Computed values

Q: What does HSE06 ΔSCF on r²SCAN geometries give for an O atom (neighbours Ga at 1.78 Å (which has 4 O), In at 1.98 Å (4 O); 3.89 Å from the defect) at an O vacancy (charge +2; the missing O was bonded to 3 In and 1 Zn; nearest metals In at 2.2 Å, In at 2.4 Å, In at 2.8 Å, In at 3.3 Å and Zn at 3.5 Å) in a-InGaZnO4 (low density, 5.53 g/cc) (remark: not checked against measurements; a learned potential made the glass; includes a lasting rearrangement of the glass; without the cell's charged background, about 0.2 eV higher per unit of positive charge)?
A: The core-level O 1s binding-energy shift (relative to its element's mean in the defect-free film) is -0.75 eV.